DFT results

Crystal  Symmetry  Case  Theory  Remark  Result
Cd2TeSe  P-4m2  F on Te's site  HSE06 hybrid DFT  -  trap level Et − Ev (1+/0) 1.34 eV; trap depth Ec − Et (1+/0) 0.01 eV
MgSnSb2  #122  Sn-on-Sb antisite defect  HSE06 hybrid DFT  -  trap level Et − Ev (0/1−) 0.43 eV; trap depth Ec − Et (0/1−) 0.59 eV
La2Ti2O7  Cmc21  -  r2SCAN meta-GGA  -  ΔEf -3.63 eV per atom
Cu2UO2(PO4)2  #12  neutral U monovacancy, U-rich  r2SCAN meta-GGA  -  defect formation energy (no ionic relaxation) 23.23 eV; net magnetic moment change Δμ 0.0 μ_B
CoPSe  Pbca  self-trapped hole  r2SCAN meta-GGA  no self-trapped carrier was found  E_trap 0.00 eV
Li2CdSnS4  #31  self-trapped electron polaron  r2SCAN meta-GGA  no self-trapped carrier was found  E_trap 0.00 eV
quartz (silicon dioxide)  #154  Na at an interstitial site complexed with substitutional Zr on the Si site  PBE0  the host may rearrange around Zr_Si–Na_i(-1); the host may rearrange around Na_i(-1)  pair binding energy for Zr(Si)^0 + Na(i)^1- -> (Zr(Si)-Na(i))^1- (energy released on pairing) 1.11 eV
diamond (carbon)  -  substitutional Sn impurity complexed with a substitutional Sn impurity  HSE06 hybrid DFT  Sn_C–Sn_C(+2) may not be converged  pair binding energy for Sn(C)^0 + Sn(C)^0 + 2 h⁺ -> (Sn(C)-Sn(C))^2+ (energy released on pairing) -1.38 eV
Pt5InP (101) surface  #123  outermost layer a half-occupied layer of Pt, subsurface Pt and Pt  r2SCAN meta-GGA  -  work function Φ 4.92 eV
Na2PdO2  #71  substitutional Ca on the Na site  r2SCAN with HSE06 band edges  further charges may be stable  free-to-bound emission linewidth at 300 K (hole capture in charge state 0) 0.57 eV
monoclinic HfO2  P21/c  Y on Hf's site next to interstitial F  HSE06 hybrid DFT  Y_Hf–F_i can rearrange into a lower defect; shallow levels aren't counted  minimum stable charge -2 e
LaAl4 (112) surface  #139  outermost layer Al, subsurface LaAl2  r2SCAN meta-GGA  -  E_surf 0.77 J/m^2
LaRhAsN (001) surface  #129  outermost layer As, subsurface 2 Rh  r2SCAN meta-GGA  -  work function Φ 4.54 eV
titanite-type CaAlSiO4F  -  O monovacancy, 8f site at (0.2, 0.43, 0.91)  DD-RSH-CAM  further charges may be stable  trap level Et − Ev (2+/0) 5.71 eV; trap depth Ec − Et (2+/0) 3.91 eV
Tm2Pt  #62  neutral Tm monovacancy, Tm-rich chemical potential, lattice site 4c, frac. coords. [0.01, 0.25, 0.17]  r2SCAN meta-GGA  -  energy of formation 2.05 eV
orpiment (arsenic(III) sulfide)  -  substitutional Ge on the As site, Wyckoff position 4e at (0.38, 0.18, 0.01)  r2SCAN+rVV10 with HSE06 band edges  -  number of unpaired electrons in the +1 charge state 0.00; number of unpaired electrons in the 0 charge state 1; number of unpaired electrons in the -1 charge state 0.00
zinc gallium selenide (ZnGa2Se4)  #111  Ga monovacancy  r2SCAN with HSE06 band edges  further charges may be stable  number of unpaired electrons in the +1 charge state 0.00; number of unpaired electrons in the 0 charge state 1; number of unpaired electrons in the -1 charge state 0.00; number of unpaired electrons in the -2 charge state 1; number of unpaired electrons in the -3 charge state 0.00
MgGe(PO4)2  C2/m  (11-2) surface, ending in 2 O over PO2, from the bulk band edges  HSE06 hybrid DFT  -  E_vac − E_CBM 3.59 eV
BaSnSb2 (101) surface  #140  outermost layer Sb, subsurface BaSn  r2SCAN+rVV10  -  direction-averaged surface stress (tensile positive) 0.4 N/m
SiS2  P21/c  self-trapped hole  r2SCAN+rVV10  -  E_trap 0.10 eV; energy level above the valence band maximum 0.76 eV; lattice distortion energy 0.66 eV
Zr2NbPd  P4/mmm  (100) surface, ending in NbPd over 2 Zr  r2SCAN meta-GGA  -  work function Φ 3.79 eV
TiBi2 (111) surface  #70  outermost layer Bi, subsurface 2 Bi  r2SCAN meta-GGA  -  work function Φ 4.26 eV
Ca6NbO8 (110) surface  #225  outermost layer a half-occupied layer of Ca, subsurface 2 O  r2SCAN meta-GGA  -  change in distance of the outermost Ca atoms from the slab midplane on relaxation -0.17 angstrom
Y3ScO6  #148  substitutional Mg on the Y site  r2SCAN with HSE06 band edges  further charges may be stable  number of unpaired electrons in the +1 charge state 0.00; number of unpaired electrons in the 0 charge state 1; number of unpaired electrons in the -1 charge state 0.00